Calculated properties

GGA-PBE gives PbZrO3 (P4mm) (+2.4% biaxial strain in the (100) plane) (remark: doubtful) a hole mass (harmonic mean over directions) of 0.586 m_e.